DFT results

- VTi2W3 (P4/mmm): GGA-PBEsol lowest ω_opt(Γ) (< 0 if imaginary) 51.57 cm⁻¹
- Ru2PtCuAl2 (C2): PET-OMat-S (machine-learned potential) lowest ω_opt(Γ) (< 0 if imaginary) 86.60 cm⁻¹
- AgSeO3 (P-1): r²SCAN+D3(BJ) (remark: doubtful: it relaxed to a cell whose proportions differ from the given one's by over 8%) lowest ω_opt(Γ) (< 0 if imaginary) 69.39 cm⁻¹
- ordered Cd0.75Hg0.25S0.75Se0.25 (R3m): r²SCAN lowest ω_opt(Γ) (< 0 if imaginary) 31.26 cm⁻¹, κl,avg (300 K) 2.445 W m-1 K-1, κL perpendicular to c at 300 K 2.336 W m-1 K-1, phonon thermal conductivity along the c-axis at 300 K 2.664 W m-1 K-1, κl,avg (300 K, no isotope scattering) 2.472 W m-1 K-1